Computed values

Crystal, System, Theory, Remark, Result
Al-doped HfO2/SiO2/Si(001), O atom (bonded to 2 Si at 1.64 to 1.65 Å with an angle of 144°; 1.6 Å from the defect's centre; at the Si/SiO2 interface at the channel's lower face) at a Si dangling bond (backed by two Si and one O) (charge 0; spin moment 1 μB; 0.5 Å into the Si from the Si/SiO2 interface at the channel's lower face) in a stack, HSE06 ΔSCF, atoms' shifts narrowly missed their lab check; one small model of the interface; the mean of any spin-split line, O 1s binding energy shift with respect to the same atom without the defect -0.09 eV
bare W(110) slab, "O atom (in CO; bonded to C, and to W of the surface) of the adsorbed product of the step CoCp(CO)2 → Co(C5H5)(CO)* + CO*, coverage 0.88 × 10¹⁴ cm⁻²", PBEsol ΔSCF on r²SCAN+rVV10 geometries, not checked against measurements; the product may have lower forms, "core-level O 1s binding-energy shift (relative to O bonded to C in gaseous CoCp(CO)2, after adding the adsorbate-free surface's work function) -3.02 eV"
low-density a-InGaZnO4 (ρ = 5.53 g/cm³), "O atom (neighbours Ga at 1.82 Å (which has 4 O), Zn at 1.99 Å (5 O), In at 2.09 Å (5 O); 2.48 Å from the defect) at an O vacancy holding one H (charge +1; as H on metal; the missing O was bonded to 1 In and 2 Ga; nearest metals Ga at 1.7 Å, In at 2.2 Å, Ga at 2.5 Å, Zn at 3.0 Å and Ga at 3.5 Å)", LAK ΔSCF on r²SCAN geometries, "not checked against measurements; a learned potential made the glass; without the cell's charged background, about 0.2 eV higher per unit of positive charge", O 1s core-level shift (CLS) from the mean O binding energy in the pristine film 0.29 eV
amorphous SiO2 with an orthorhombic Hf0.5Zr0.5O2(100) overlayer, O atom (bonded to 2 Si at 1.62 Å with an angle of 122°; 6.2 Å into the amorphous SiO2 from the interface) in a stack, HSE06 ΔSCF, atoms' shifts narrowly missed their lab check; one small model of the interface; the alloy is an ordered stand-in; includes this model's interface dipole, O 1s core-level shift relative to the mean binding energy inside orthorhombic Hf0.5Zr0.5O2 1.75 eV
amorphous InGaZn4O7 capped with amorphous Al2O3, "O atom (bonded to 1 Ga at 1.92 Å, 1 In at 2.17 Å and 2 Zn at 2.21 to 2.29 Å; 6.4 Å into the amorphous InGaZn4O7 from the interface) in a stack", PBEsol ΔSCF on HSE06 geometries, atoms' shifts narrowly missed their lab check; one small model of the interface, "O 1s core-electron binding energy shift (ΔCEBE), with the a-InGaZn4O7 interior average set to zero 0.27 eV; O 1s XPS shift (initial-state part, referenced to the average peak position inside the amorphous InGaZn4O7 film) 0.36 eV; final-state (relaxation) component of the O 1s chemical shift referenced to the mean peak position inside the amorphous InGaZn4O7 -0.09 eV"
TMS-functionalized α-cristobalite SiO2(101) with 2.4 O-TMS and 2.4 OH per nm², "O atom (in C5H8O2; bonded to H and C; donating an H bond to O) of reacted acetylacetone (enol) (turned into C6H11O2 (with CH3 from the slab, on Si)), coverage 0.61 × 10¹⁴ cm⁻²", HSE06 ΔSCF on r²SCAN+rVV10 geometries, not checked against measurements; one of several forms of this termination; other products may be lower, core-level O 1s binding-energy shift (relative to O bonded to H and C in gaseous Hacac) -1.47 eV
amorphous In-Ga-Zn-O (In:Ga:Zn = 4:2:3), "O atom (neighbours In at 2.11 Å (which has 5 O), In at 2.14 Å (6 O), In at 2.18 Å (5 O); 2.56 Å from the defect) at an O vacancy (charge +2; the missing O was bonded to 1 In, 2 Ga and 1 Zn; nearest metals In at 2.2 Å, Ga at 2.2 Å, Ga at 2.4 Å, Zn at 3.1 Å and Ga at 3.2 Å)", LAK ΔSCF on r²SCAN geometries, "not checked against measurements; a learned potential made the glass; the structure isn't a minimum in HSE06; without the cell's charged background, about 0.2 eV higher per unit of positive charge", O 1s core-level shift (CLS) from the mean O binding energy in the pristine film 0.14 eV
SiO2-covered Si3N4, O atom (bonded to 2 Si at 1.59 to 1.63 Å with an angle of 132°; 4.3 Å from the defect's centre; 0.9 Å into the amorphous SiO2 from the interface) at an O vacancy (charge -1; spin moment 1 μB; 2.7 Å into the amorphous SiO2 from the interface) in a stack, PBEsol ΔSCF on HSE06 geometries, atoms' shifts narrowly missed their lab check; one small model of the interface; the mean of any spin-split line, O 1s binding energy shift with respect to the same atom without the defect -0.75 eV
(001)Si/SiO2 structure, O atom (bonded to 2 Si at 1.62 to 1.66 Å with an angle of 156°; 2.5 Å from the defect's centre; 0.3 Å into the amorphous SiO2 from the interface) at an O vacancy (charge 0; 0.5 Å into the amorphous SiO2 from the interface) in a stack, HSE06 ΔSCF, atoms' shifts narrowly missed their lab check; one small model of the interface, O 1s binding energy shift with respect to the same atom without the defect -0.23 eV
amorphous In-Ga-Zn-O (In:Ga:Zn = 1:2:1), "O atom (neighbours Ga at 1.80 Å (which has 4 O), Ga at 1.87 Å (4 O), Ga at 1.91 Å (5 O)), undefected host, quenched structure no. 1", LAK ΔSCF on r²SCAN geometries, not checked against measurements; a learned potential made the glass, O 1s core-level shift (CLS) from the mean O binding energy in the pristine film 0.93 eV
hydroxylated monoclinic HfO2 (-111) facet with 2.3 terminal OH and 2.3 μ-OH groups per nm², "O atom (in C3H9HfO3; bonded to C and Hf, and to Hf of the surface; one of 2 alike) of the adsorbed product of the step O-H* + Hf(OMe)4 → O-Hf(OMe)3* + MeOH, coverage 0.76 × 10¹⁴ cm⁻²", r²SCAN ΔSCF on r²SCAN+rVV10 geometries, not checked against measurements; the product may have lower forms, O 1s binding energy shift relative to O bonded to C and Hf in gas-phase Hf(OMe)4 0.05 eV; initial-state part of the O 1s shift (relative to O bonded to C and Hf in gaseous Hf(OMe)4) 1.30 eV; final-state (screening) part of the O 1s shift (relative to O bonded to C and Hf in gaseous Hf(OMe)4) -1.25 eV
amorphous In-Ga-Zn oxide (In:Ga:Zn = 1:3:2), "O atom (neighbours Zn at 1.95 Å (which has 4 O), Zn at 2.04 Å (4 O), In at 2.10 Å (5 O), In at 2.14 Å (6 O)), defect-free, quenched sample 2", HSE06 ΔSCF on r²SCAN geometries, not checked against measurements; a learned potential made the glass, O 1s core-level shift (CLS) from the mean O binding energy in the pristine film -0.42 eV
SiO2/Si0.75Ge0.25(001) strained to Si, O atom (bonded to 2 Si at 1.64 to 1.65 Å with an angle of 152°; 1.5 Å from the defect's centre; 1.0 Å into the amorphous SiO2 from the interface) at a Ge vacancy (charge 0; 0.5 Å into the Si0.75Ge0.25 from the interface) in a stack, r²SCAN ΔSCF on HSE06 geometries, atoms' shifts narrowly missed their lab check; one small model of the interface; the alloy is an ordered stand-in; atoms move off their sites, O 1s XPS peak shift toward higher binding energy from the average position inside the amorphous SiO2 before the defect is introduced -0.58 eV
TiN(111)/o-Hf0.5Zr0.5O2/TiN(111) capacitor with 5.6 excess O atoms/nm², O atom (bonded to 2 Hf at 2.10 to 2.20 Å and 2 Ti at 2.23 to 2.41 Å; 2.3 Å from the defect's centre; 1.5 Å into the orthorhombic Hf0.5Zr0.5O2 from the electrode's outer plane that the polarization points towards) at a Ti vacancy (in the electrode's outer plane that the polarization points towards) in a stack, r²SCAN ΔSCF, atoms' shifts narrowly missed their lab check; one small model of the interface; the oxide has a head-to-head domain wall, O 1s binding energy shift with respect to the same atom without the defect -0.48 eV
bare Co(0001) slab, "O atom (in CH3O2S; bonded to S, and to 2 Co of the surface) of reacted MeSO3H (split into CH3O2S (on Co) and OH (on Co)), coverage 1.19 × 10¹⁴ cm⁻²", RPBE ΔSCF on r²SCAN+rVV10 geometries, not checked against measurements; other products may be lower, "core-level O 1s binding-energy shift (relative to O bonded to S in gaseous MeSO3H, after adding the adsorbate-free surface's work function) -2.56 eV"
amorphous InGaZnO4 capped with amorphous SiO2, O atom (bonded to 2 Ga at 1.81 to 1.82 Å with an angle of 112°; 1.8 Å from the defect's centre; 3.9 Å into the amorphous InGaZnO4 from the interface) at a Ga vacancy with added H (charge +1; spin moment 1 μB; 2.8 Å into the amorphous InGaZnO4 from the interface) in a stack, r²SCAN ΔSCF on HSE06 geometries, atoms' shifts narrowly missed their lab check; one small model of the interface; the mean of any spin-split line; includes a wider rearrangement of the stack, O 1s XPS peak shift toward higher binding energy from the average position inside the amorphous InGaZnO4 before the defect is introduced -0.29 eV